{"compound": "In7GaSe8", "space_group": "Cm", "system": "sheet, 2 layers", "method": "rVV10", "remark": "doubtful", "conduction band minimum below the vacuum level [eV]": 4.96}
{"compound": "WSTe", "system": "neutral Te-on-W antisite defect (Te_W) (12-fold site) in a sheet, 36-atom simulation cell", "method": "PBEsol", "remark": "doubtful: the cell isn't fully relaxed", "conduction band minimum below the vacuum level [eV]": 4.55}
{"compound": "wurtsalt ZnZrN2", "space_group": "P3m1", "system": "(11-20) surface, 4.9 Å film", "method": "PBEsol", "conduction band minimum below the vacuum level [eV]": 2.55}
{"compound": "Na2ZnPH", "space_group": "P21/m", "system": "(010) surface, 9.9 Å film", "method": "r²SCAN", "conduction band minimum below the vacuum level [eV]": 2.10}